Calculated properties

[LAK on r2SCAN geometries] amorphous InGaZnO4, Ga atom (with a share of the trapped electrons; neighbours O at 1.89, 1.90 and 1.99 Å; nearest metal Zn at 2.58 Å; 1.32 Å from the defect) at an O vacancy (charge 0; the missing O was bonded to 2 Ga and 1 Zn; nearest metals Ga at 1.3 Å, Zn at 1.9 Å, Ga at 2.5 Å, Ga at 3.1 Å and Zn at 3.4 Å) (remark: such values missed their lab check; a learned potential made the glass): ⁷¹Ga quadrupolar coupling constant C_Q = -15.9 MHz, quadrupolar asymmetry parameter η_Q = 0.36